{"formula": "clean α-Al2O3(0001)", "case": "C atom (bonded to 3 H and C; one of 2 alike) of intact adsorbed iPrOH, coverage = 0.73/nm2", "xc": "HSE06 ΔSCF on r2SCAN+rVV10 geometries", "E_B(C 1s) (adsorbate-free surface E_vac = 0, calibrated to one experimental line) [eV]": 290.44}
{"formula": "a-As2Se3", "case": "reaction As-Se + H2O → As-OH + H-Se of one molecule with one As-Se bond, a single typical 2.5 Å bond between the attacked As (bound to 3 Se) and the leaving Se (bound to 2 As, bond angle 88°)", "xc": "r2SCAN+rVV10", "remark": "barely checked against measurements; a learned potential made the glass; probably about 0.2 eV too low, to judge by coupled cluster on molecules; the attacked bond doesn't fully break", "TS energy (relative to the isolated molecule and bare glass) [eV]": 1.24, "barrier to reaction from the molecule's energetically most favourable state beside the bond [eV]": 1.19}